First-principles data

tetragonal zirconium chromium boride (ZrCrB) [P4/nmm] | r2SCAN | bulk modulus B: 177 GPa
orthorhombic CaCl2 [Pnnm] | r²SCAN+rVV10 | bulk modulus B: 28.4 GPa
Sr2SnS4 [P21/m] | r²SCAN+rVV10 | bulk modulus B: 35.2 GPa
InAlTe2 [I4/mcm] | r²SCAN+rVV10 | bulk modulus B: 27.3 GPa